First-principles data

HSE06 run on Ga vacancy with 3 added H near the amorphous Al2O3/amorphous InGaZnO4 interface, in the amorphous InGaZnO4, 2.2 Å away from interface 1 (remark: one site in one model; an unsure charge correction; the passivant doesn't stay bonded at the defect; the defect moves or rebonds away from this site; its depth differs with its charge; not checked against measurements) finished: binding energy (positive if bound) relative to 3 free H atoms (Fermi level at the CBM of amorphous InGaZnO4) = 10.74 eV
HSE06 run on a Ga vacancy with added 3 H near the interface of Al2SiO5 on GaN(0001), 3.5 Å into the GaN from interface 1, the Ga face, (0001), of GaN against Al2SiO5 (remark: one site in one model; includes a wider rearrangement of the stack; not checked against measurements) finished: binding energy (positive if bound) relative to 3 free H atoms (charge +1 before and after) = 12.48 eV
HSE06 run on silicon vacancy with 3 added hydrogen atoms near the interface of HfO2 on silicon(001), in the silicon, 3.1 Å away from interface 1 with HfO2, top (001) face (remark: one site in one model; not checked against measurements) finished: binding energy (positive if bound) relative to 3 free H atoms (charge -1 before and after) = 8.72 eV, binding energy (positive if bound) relative to 3 free H atoms (Fermi level at the CBM of Si) = 8.53 eV
r2SCAN run on silicon vacancy with 3 added hydrogen atoms near the interface of Si4O5N2 on silicon(001), depth in Si = 1.0 Å, relative to interface 1 (remark: one site in one model; not checked against measurements) finished: binding energy (positive if bound) relative to 3 free H atoms (charge +1 before and after) = 8.77 eV, binding energy (positive if bound) relative to 3 free H atoms (charge 0 before and after) = 8.66 eV, binding energy (positive if bound) relative to 3 free H atoms (Fermi level at the VBM of Si) = 8.77 eV, binding energy (positive if bound) relative to 3 free H atoms (Fermi level at mid-gap of Si) = 8.66 eV, binding energy (positive if bound) relative to 3 free H atoms (Fermi level at the CBM of Si) = 8.66 eV